First-principles data

Q: What does RPBE//rev-vdW-DF2 give for CHCC* → CH* + C2* on Mo(321) (remark: not checked against measurements)?
A: The reaction energy E_rxn, non-interacting separate adsorbates is -0.09 eV.

Q: What does RPBE//r²SCAN+rVV10 give for the reaction O-H* + W(NtBu)2(NMe2)2 → O-W(NtBu)2(NMe2)* + HNMe2 (first ligand exchange) on OH-terminated α-Al2O3(0001) with a bridging-OH coverage of 15.3 per nm² (1.37 nm² cell) (remark: not checked against measurements; other bonds change too)?
A: The reaction energy ΔE, separated reactants → separated products is 0.36 eV and the ΔE_rxn from the separated reactants to the adsorbed products, prior to desorption is 2.01 eV.

Task: estimate the PBE0-D3(BJ) on r²SCAN+rVV10 geometries result for the reaction Si-OH + HF → Si-F + H2O of one molecule with one Si-OH bond in SiO2 glass with six Si atoms per OH group (represented by Si36O75H6) (at one 1.61 Å bond picked as typical, with the attacked Si bonded to 4 O, and the leaving O to 1 H and 1 Si at an angle of 127° to the bond) (remark: the same calculation in r2SCAN+rVV10 missed its lab check on reaction energies; the glass is a bond-switching model).
Answer: reaction energy (relative to the gas-phase molecule and pristine glass, by-product in the gas phase, negative if exothermic) -0.25 eV

Task: estimate the RPBE//rev-vdW-DF2 result for the reaction Si3H8* + Br* → SiH3SiH2SiH2* + HBr* on Si-terminated tetragonal MoSi2(112) (remark: not checked against measurements).
Answer: reaction energy E_rxn, non-interacting separate adsorbates 0.66 eV